ScBi2FeO6 (R3); PBEsol; harmonic mean of the directional hole effective masses: 3.266 m0; largest local magnetic moment (spin contribution): 3.938 μ_B
VGeSi (Fdd2); SCAN; density of states within about 0.2 eV of the Fermi energy: 0.533 states/eV per atom
PdPtTe2 (P-3m1); PBEsol; density of states within about 0.2 eV of the Fermi energy: 0.515 states/eV per atom; average vF: 5.807 10⁵ m/s; Hill shear modulus: 22.53 GPa; aggregate Young's modulus Y (VRH): 63.77 GPa; elastic tensor component C11: 160.1 GPa; elastic tensor component C12: 121.2 GPa
WO3 (Cmcm), strained +4.5% in shear between [001] and [100]; LDA; electron effective mass m*: 0.36 m0; vs expt.: unstrained WO3 (P21/c): electron mass 0.9 m_e (298 K, approximate value)
Li2TaAsO6 (R3); MACE-MPA-0 (machine-learned potential); ΔEf: -2.2 eV/atom
Nb2TeC (Imm2); PBE (remark: doubtful: it includes the strain energy of another functional's geometry); ΔEf: 0.0 eV/atom
ZrSiC2 (P3m1); PBEsol; electron effective mass m*: 0.54 m0
SnSe2, free-standing 2D crystal, ΔL/L0 = +2.4% along the in-plane direction orthogonal to a shortest lattice vector, other dimensions clamped; PBE (remark: without LO-TO splitting); maximum zone-center phonon frequency (no LO-TO splitting): 244 1/cm
WVC2 (Pmm2), strained +1.2% in shear between [001] and [100]; r²SCAN; avg. NN distance rNN: 2.139 Å; d_min(W–first shell): 2.158 Å; longest W–neighbour distance in the first coordination sphere: 2.181 Å
La3Ag3Si2Ge (P-6), +1% (0001) biaxial strain; PBEsol; average volume per atom: 22 Å³ per atom
Ba7Co4Ge9 (Fmm2); PBE; average volume per atom: 28 Å³ per atom
Co3Au3Sn2 (P-6m2); PBE; calculated energy band gap: 0.0 eV